Q: What does DFT (r2SCAN) give for ordered Hf0.2Ti0.8In [P4/mmm]?
A: The volume is 19.7 Å³ per atom.

Q: What does DFT (r2SCAN) give for ordered Ba0.25Sr0.75Zn2 [P3m1]?
A: The mean Bader basin volume (Ba) is 27.1 Å³, the mean Bader basin volume (Sr) is 20.5 Å³ and the mean Bader basin volume (Zn) is 23.3 Å³.

Task: estimate the DFT (r2SCAN) result for Am1 H8 K1 N4 [C2/c].
Answer: site moments (Am) 5.54 μB

Task: estimate the DFT (r2SCAN) result for Au1 Ba2 Pd4 Sn3 [P-4m2].
Answer: mean Bader charge (Ba) 1.31 e, mean Bader charge (Pd) -0.69 e, mean Bader charge (Au) -0.55 e and mean Bader charge (Sn) 0.23 e

Q: What does DFT (r2SCAN) give for Ir1 O6 Sr2 Ta1 [C2/m]?
A: The gap slope with pressure is 14.1 meV/GPa, the theoretical gap slope with log volume is -2.70 eV, the theoretical least direct gap slope with log volume is -2.64 eV and the hydrostatic bulk modulus is 191 GPa.

Task: estimate the r²SCAN+rVV10 shifted to the HSE06 gap result for Cl4 Cs2 I2 Te1 [I4/mmm].
Answer: refractive index at 589 nm (across c) 2.22 and refractive index at 589 nm (along c) 3.21

Task: estimate the DFT (r2SCAN) result for Cu2 Nb3 [I4/mmm].
Answer: shear modulus 59.7 GPa, Young's modulus 161 GPa, Poisson ratio 0.34, density 8.61 g/cm³, hydrostatic bulk modulus 172 GPa and universal anisotropy index 0.22

Task: estimate the r²SCAN+U result for PbVO3 [P4mm].
Answer: mean Bader basin volume (Pb) 20.7 Å³, mean Bader basin volume (V) 7.9 Å³ and mean Bader basin volume (O) 13.3 Å³

Q: What does DFT (r2SCAN) give for Ni4RuGa5 [P4/mmm]?
A: The bulk modulus is 184 GPa.

Task: estimate the r²SCAN shifted to the HSE06 gap result for Tl2CuAsO4 [P21/c].
Answer: refractive index at 589 nm (along a) 2.26, refractive index at 589 nm (perpendicular to the ab plane) 2.28 and refractive index at 589 nm (along b) 2.33

Task: estimate the DFT (r2SCAN) result for Hf1 Ni4 Sc2 Si4 [Immm].
Answer: elastic constant (C11) 288 GPa, elastic constant (C12) 105 GPa, elastic constant (C13) 92.3 GPa, elastic constant (C22) 309 GPa, elastic constant (C23) 78.7 GPa and elastic constant (C33) 320 GPa

Task: estimate the DFT (r2SCAN) result for Pd1 Pt9 Zr2 [P4/mmm].
Answer: interband ε2 (3 eV) 19 and interband ε2 (5 eV) 9.1

Q: What does DFT (r2SCAN) give for Ca2 Mg1 Pt4 Zn3 [P-4m2]?
A: The volume is 18.7 Å³ per atom.

Task: estimate the DFT (r2SCAN) result for Al2 Mn1 W1 [P4mm].
Answer: bulk modulus 194 GPa

Q: What does r²SCAN+U give for BaTi8O16 [P-1]?
A: The electron density of states mass is 11 m_e, the effective density of conduction states at 300 K is 8.6e+20 per cm³, the distance to the next conduction band of its spin is 0.00 eV, the hole mass is 42 m_e, the hole density of states mass is 14 m_e and the effective density of valence states at 300 K is 1.3e+21 per cm³.

Task: estimate the DFT (r2SCAN) result for Al2 Co1 La1 Mg1 [P4/mmm].
Answer: volume 20.1 Å³ per atom